Simulation summary

* ZnHgTe₂ (P4̄m2): PBE highest zone-centre vibration of the computed cell 135.8 cm⁻¹, energy of mixing from HgTe and ZnTe in the F-43m structure 14.10 meV/atom
* MgZnCl₄, nanosheet: MACE-MPA-0 (machine-learned potential) highest zone-centre vibration of the computed cell 328.0 cm⁻¹
* xenotime-type scandium arsenate: SevenNet-l3i5+D3(BJ) (machine-learned potential) highest zone-centre vibration of the computed cell 880.0 cm⁻¹
* CuAgBr₂ (P4̄m2): GFN1-xTB (tight binding) highest zone-centre vibration of the computed cell 180.3 cm⁻¹
* GeC2O6 (C222): MACE-MPA-0 (machine-learned potential) highest zone-centre vibration of the computed cell 1123 cm⁻¹
* RbKAg₈Te₃Se₃ (Pmm2): MACE-MPA-0 (machine-learned potential) highest zone-centre vibration of the computed cell 141.5 cm⁻¹, energy of mixing from K2Ag8Te3Se3 and Rb2Ag8Te3Se3 in the Pmm2 structure 0.770 meV/atom
* Ag₂Cr₃Se₆Te (P6̄2m): MACE-MPA-0 (machine-learned potential) highest zone-centre vibration of the computed cell 302.5 cm⁻¹
* magnesium silicon nitride (P3m1): PET-OMat-S+D3(BJ) (machine-learned potential) highest zone-centre vibration of the computed cell 1033 cm⁻¹
* Sn₃PbSe₂Te₂ (I4/mmm): LDA highest zone-centre vibration of the computed cell 116.2 cm⁻¹
* Sn₂SiGe₃ (Cmc2₁): PBE highest zone-centre vibration of the computed cell 365.2 cm⁻¹, energy of mixing from SiGe and SnGe in the P63mc structure 9.926 meV/atom
* In5Al3P2Sb6 (Pm): PBEsol highest zone-centre vibration of the computed cell 382.9 cm⁻¹
* strontium chloride (P6̄2m): PBEsol highest zone-centre vibration of the computed cell 238.4 cm⁻¹